AcNaOCl2 (P4/nmm, No. 129)
functional: HSE06 hybrid DFT
theoretical least direct gap: 5.96 eV
theoretical band gap with spin-orbit coupling: 5.83 eV
theoretical least direct gap with spin-orbit coupling: 5.83 eV

PtRh5Zr2 (Pbam, No. 55)
functional: r2SCAN meta-GGA
nearest neighbours (Zr–Rh): 2.75 Å
nearest neighbours (Rh–Pt): 2.78 Å
nearest neighbours (Rh–Rh): 2.78 Å